Simulation summary

1. low-density amorphous structure of InGaZnO4 at 4.75 grams per cubic centimetre, O atom (neighbours Ga at 1.88 Å (which has 4 O), Ga at 1.91 Å (4 O), In at 2.29 Å (5 O); 2.28 Å from the defect) at an O vacancy (charge +2; the missing O was bonded to 2 In and 1 Ga; nearest metals In at 1.9 Å, In at 2.5 Å, Ga at 2.7 Å, Ga at 3.4 Å and In at 3.8 Å): HSE06 on r2SCAN geometries (remark: such values missed their lab check; a learned potential made the glass) quadrupole coupling C_Q of ¹⁷O 6.92 MHz, field-gradient asymmetry η 0.55
2. amorphous phase of In-Ga-Zn-O with 2:2:1 cation stoichiometry, O atom (bonded to 1 In, 2 Ga and 1 Zn; 3.31 Å from the defect) at interstitial H (charge -1; as H on metal; nearest metals Ga at 1.7 Å, Zn at 1.7 Å, In at 3.0 Å, Ga at 3.0 Å and In at 3.2 Å): LAK on r2SCAN geometries (remark: such values missed their lab check; a learned potential made the glass; usually not the lowest form at this charge; includes a lasting rearrangement of the glass) quadrupole coupling C_Q of ¹⁷O 2.88 MHz
3. amorphous In-Zn-O with In:Zn = 1:5, O atom (bonded to 4 Zn at 1.92 to 2.12 Å) (the higher in coupling of 2 such), defect-free, melt-quenched sample 1: r²SCAN (remark: such values missed their lab check; a learned potential made the glass) quadrupole coupling C_Q of ¹⁷O 3.04 MHz, field-gradient asymmetry η 0.46
4. amorphous phase of In-Ga-Zn-O with 10:1:1 cation stoichiometry, O atom (neighbours Zn at 1.98 Å (which has 5 O), In at 2.19 Å (5 O), In at 2.24 Å (6 O), In at 2.37 Å (6 O); 2.38 Å from the defect) at an O vacancy (charge +2; the missing O was bonded to 2 In and 1 Zn; nearest metals In at 2.1 Å, Zn at 2.2 Å, In at 2.6 Å, In at 3.3 Å and In at 3.4 Å): LAK on r2SCAN geometries (remark: such values missed their lab check; a learned potential made the glass) quadrupole coupling C_Q of ¹⁷O 3.44 MHz, field-gradient asymmetry η 0.87
5. amorphous phase of In-Ga-Zn-O with 4:1:1 cation stoichiometry, O atom (bonded to 2 In and 1 Ga at 1.81 to 2.20 Å), defect-free, melt-quenched sample 3: r2SCAN with semicore states (remark: such values missed their lab check; a learned potential made the glass) quadrupole coupling C_Q of ¹⁷O -3.55 MHz
6. amorphous phase of In-Ga-Zn-O with 5:1:3 cation stoichiometry, O atom (bonded to 3 In; 2.22 Å from the defect) at an O vacancy (charge +2; the missing O was bonded to 4 In; nearest metals In at 2.2 Å, In at 2.4 Å, In at 2.4 Å, In at 2.4 Å and Zn at 3.6 Å): LAK on r2SCAN geometries (remark: such values missed their lab check; a learned potential made the glass) quadrupole coupling C_Q of ¹⁷O 5.38 MHz
7. amorphous phase of In-Ga-Zn-O with 4:2:3 cation stoichiometry, O atom (bonded to 2 In and 2 Zn; 3.02 Å from the defect) at an O vacancy (charge +2; the missing O was bonded to 1 In, 1 Ga and 1 Zn; nearest metals Zn at 2.1 Å, Ga at 2.4 Å, In at 2.5 Å, In at 3.0 Å and Zn at 3.0 Å): LAK on r2SCAN geometries (remark: such values missed their lab check; a learned potential made the glass; the sign means little, as η is near 1) quadrupole coupling C_Q of ¹⁷O 2.21 MHz
8. amorphous phase of In-Ga-Zn-O with 1:2:1 cation stoichiometry, O atom (bonded to 1 In, 1 Ga and 1 Zn; 1.69 Å from the defect) at interstitial H (charge -1; as a hydroxyl; nearest metals Zn at 2.3 Å, Zn at 2.4 Å, Ga at 2.5 Å, In at 2.7 Å and In at 3.0 Å): r²SCAN (remark: such values missed their lab check; a learned potential made the glass; metals trap two of the electrons, and in HSE06 such forms are almost never as stable as charge +1) quadrupole coupling C_Q of ¹⁷O 5.51 MHz, field-gradient asymmetry η 0.44
9. amorphous phase of In-Ga-Zn-O with 1:3:6 cation stoichiometry, O atom (bonded to 1 In, 1 Ga and 2 Zn at 1.84 to 2.34 Å), defect-free, melt-quenched sample 1: HSE06 on r2SCAN geometries (remark: such values missed their lab check; a learned potential made the glass) quadrupole coupling C_Q of ¹⁷O -3.51 MHz
10. amorphous phase of In-Ga-Zn-O with 5:1:6 cation stoichiometry, O atom (bonded to 2 In and 2 Zn; 3.02 Å from the defect) at an O vacancy (charge +2; the missing O was bonded to 3 In and 1 Zn; nearest metals In at 2.4 Å, In at 2.5 Å, Zn at 2.7 Å, In at 2.9 Å and Zn at 3.1 Å): LAK on r2SCAN geometries (remark: such values missed their lab check; a learned potential made the glass) quadrupole coupling C_Q of ¹⁷O -2.67 MHz
11. amorphous In-Ga-Zn oxide (In:Ga:Zn = 3:1:2), O atom (bonded to 3 In and 1 Zn at 2.04 to 2.25 Å), defect-free, quenched sample 2: r2SCAN with semicore states (remark: such values missed their lab check; a learned potential made the glass) quadrupole coupling C_Q of ¹⁷O -2.74 MHz
12. amorphous phase of In-Ga-Zn-O with 3:1:1 cation stoichiometry, O atom (bonded to 2 In, 1 Ga and 1 Zn; 2.77 Å from the defect) at an O vacancy (charge 0; the missing O was bonded to 3 In and 1 Ga; nearest metals Ga at 1.6 Å, In at 1.8 Å, In at 2.4 Å, In at 2.7 Å and In at 3.4 Å): r²SCAN (remark: such values missed their lab check; a learned potential made the glass) quadrupole coupling C_Q of ¹⁷O 1.28 MHz, field-gradient asymmetry η 0.46
13. amorphous phase of In-Ga-Zn-O with 1:1:4 cation stoichiometry, O atom (bonded to 1 In and 3 Zn; 3.21 Å from the defect) at interstitial H (charge -1; as H on metal; nearest metals Zn at 1.7 Å, Zn at 1.8 Å, Zn at 2.4 Å, Zn at 2.6 Å and Zn at 2.6 Å): LAK on r2SCAN geometries (remark: such values missed their lab check; a learned potential made the glass; usually not the lowest form at this charge) quadrupole coupling C_Q of ¹⁷O 2.45 MHz
14. amorphous In-Ga-O with In:Ga = 2:1, O atom (bonded to 2 In and 1 Ga; 2.46 Å from the defect) at an O vacancy holding two H (charge 0; as two H on metals; the missing O was bonded to 3 In and 1 Ga; nearest metals Ga at 1.9 Å, In at 2.2 Å, In at 2.3 Å, In at 2.5 Å and In at 3.4 Å): LAK on r2SCAN geometries (remark: such values missed their lab check; a learned potential made the glass) quadrupole coupling C_Q of ¹⁷O 3.47 MHz
15. amorphous In-Ga-Zn oxide (In:Ga:Zn = 2:1:3), O atom (bonded to 1 In and 3 Zn at 1.97 to 2.14 Å), defect-free, quenched sample 1: HSE06 on r2SCAN geometries (remark: such values missed their lab check; a learned potential made the glass) quadrupole coupling C_Q of ¹⁷O -2.58 MHz
16. amorphous In-Zn-O with In:Zn = 1:3, O atom (bonded to 4 Zn; 3.92 Å from the defect) at interstitial H (charge +1; as a hydroxyl; nearest metals Zn at 2.3 Å, Zn at 2.3 Å, Zn at 2.5 Å, Zn at 2.5 Å and In at 2.6 Å): HSE06 on r2SCAN geometries (remark: such values missed their lab check; a learned potential made the glass) quadrupole coupling C_Q of ¹⁷O 4.11 MHz